{"formula": "Ni2Ag3 intermetallic", "sg": "R-3m, No. 166", "case": "on the lattice of Pt2Ag3", "xc": "r2SCAN", "density of states within about 0.2 eV of the Fermi level [states/eV per atom]": 0.767, "spin polarisation near the Fermi level [%]": -63.59, "largest spin moment on one atom [μB]": 0.927}
{"formula": "TiNbRu3Ga", "sg": "Amm2", "case": "+1.5% uniaxial strain along [001]", "xc": "PBEsol", "density of states within about 0.2 eV of the Fermi level [states/eV per atom]": 0.202, "energy relative to the unstrained cell [meV/atom]": 2.680, "uniaxial stress, positive in tension [GPa]": 4.011}
{"formula": "HfPd", "sg": "P4/nmm", "xc": "PBEsol", "density of states within about 0.2 eV of the Fermi level [states/eV per atom]": 0.825}
{"formula": "ScCoFeGe2", "sg": "I-4m2", "case": "-2.25% biaxial strain in the (001) plane", "xc": "r2SCAN+rVV10", "density of states within about 0.2 eV of the Fermi level [states/eV per atom]": 0.627, "energy relative to the unstrained cell [meV/atom]": 12.54, "mean in-plane stress, positive in tension [GPa]": -5.901}
{"formula": "TaCu2Al3 intermetallic", "sg": "P4/mmm, No. 123", "xc": "LDA", "density of states within about 0.2 eV of the Fermi level [states/eV per atom]": 0.374}
{"formula": "WAu6Sn intermetallic", "sg": "P4/mmm, No. 123", "xc": "PBEsol", "density of states within about 0.2 eV of the Fermi level [states/eV per atom]": 0.775, "shear modulus (Hill average) [GPa]": 18.77, "Young's modulus (Hill average) [GPa]": 54.14, "elastic constant C11 [GPa]": 187.7, "elastic constant C12 [GPa]": 138.7, "elastic constant C13 [GPa]": 150.0}
{"formula": "Ti5Ga intermetallic", "sg": "Cmmm, No. 65", "case": "+3% uniaxial strain along [001], other dimensions held", "xc": "LDA", "density of states within about 0.2 eV of the Fermi level [states/eV per atom]": 1.384}
{"formula": "Sc2GaP (scandium gallium phosphide)", "sg": "Cmcm, No. 63", "xc": "mBEEF", "density of states within about 0.2 eV of the Fermi level [states/eV per atom]": 0.518}